We ran PET-OMat-S (machine-learned potential) on Sc₂RuPd intermetallic [Fm-3m] and found that its cell volume per atom is 17.2 A^3/atom. When NbCo intermetallic [Pmma] is calculated with MACE-MPA-0 (machine-learned potential), the cell volume per atom is 14.2 A^3/atom. We ran optPBE-vdW on Mg2CdZnO4 [P3m1] (+2.4% biaxial strain in the (0001) plane, other dimensions held) and found that its effective mass of electrons is 0.25 m_0. We ran LDA on PuNTe [P4/nmm] (+3% biaxial strain in the (001) plane, other dimensions held) and found that its calculated band gap is 0.00 eV. When carbon dioxide-III [Cmce] (-1.2% uniaxial strain along [100]) is calculated with r²SCAN+D3(BJ), the effective mass of electrons is 0.71 m_0. We ran TPSS on the scandium zirconium tantalum oxide ScZrTaO₆ [P-31c] (on the lattice of ScTiTaO6) and found that its hole effective mass (harmonic mean over directions) is 1.126 m_0. We ran r2SCAN on Ge₃SeTe₂ [Pmmn] (remark: doubtful) and found that its longest Te–neighbour distance in the first coordination sphere is 3.124 angstrom. When C₂H₆N₄Se₂ [P2₁/c] (at 3 GPa) is calculated with HSE06+D3 (remark: doubtful: two programs disagree under rVV10), the lattice parameter along the a axis is 6.275 angstrom, the length of lattice vector b is 4.364 angstrom and the unit-cell edge length c is 11.53 angstrom. When defect chalcopyrite manganese gallium selenide (+0.5% uniaxial strain along [001]) is calculated with HSE06, the onset energy of strong light absorption (abs. coeff. 10/μm) is 3.617 eV, the reflectance at 589 nm is 19.54 %, the real part of the complex refractive index at 589 nm is 2.584, the extinction coefficient k at 589 nm is 0.000, the real part of the complex refractive index at 193 nm is 2.449 and the extinction coefficient k at 193 nm is 1.737. When Cd2Hg3Te5 [R3m] is calculated with BEEF-vdW, the cell volume per atom is 37.9 A^3/atom. We ran PBEsol on the sodium chromium sulfide Na₆CrS₄ [P6₃mc] and found that its cell volume per atom is 21.4 A^3/atom. When TaCo₂Ni intermetallic [I-4m2] (+3% shear strain between [100] and [001]) is calculated with PBEsol, the electronic density of states near the Fermi level (within about 0.2 eV) is 0.823 states/eV per atom, the average band velocity magnitude at EF is 2.294 10⁵ m/s, the spin polarisation in the vicinity of the Fermi level is -45.87 %, the maximum local spin moment is 0.899 μ_B, the strain energy per atom is 4.943 meV atom⁻¹ and the τ is 4.457 GPa.